| Compound | Symmetry | Theory | Birefringence magnitude | Real part of the refractive index | measured |
|---|---|---|---|---|---|
| wurtz-stannite Li2CdSnS4 | - | r2SCAN, of the electrons alone, at long wavelengths | 0.089 | 2.149 | - |
| MgZn4Te5 | P3m1 | HSEsol, of the electrons alone, at long wavelengths | 0.002 | 2.615 | - |
| scheelite-type BaWO4 | I41/a | r2SCANh, of the electrons alone, at long wavelengths | 0.000 | 1.781 | refractive index = 1.84 (tetragonal, at 1064 nm) |
| Ge2VO6 | C2/c | HSE06, on the structure from r2SCAN+U, of the electrons alone, at long wavelengths | 0.089 | 1.938 | - |
| Zn2TeSe | P-4m2 | HSEsol, of the electrons alone, at long wavelengths | 0.001 | 2.619 | - |
| corundum-type Mg4Ta2O9 | - | HSE06, of the electrons alone, at long wavelengths | 0.020 | 1.862 | - |
| CuCd2GaTe4 | I-42m | r2SCAN, of the electrons alone, at long wavelengths | 0.032 | 3.078 | - |
| Sr12Al14O33 | I-4 | PBE0, of the electrons alone, at long wavelengths | 0.010 | 1.610 | - |